Task: estimate the PET-OMAD-S (machine-learned potential) result for an ultrathin sheet of Bi4Sb2Te2S7.
Answer: energy of mixing from Bi4Sb2Te9 and Bi4Sb2S9 as such sheets 47.47 meV/atom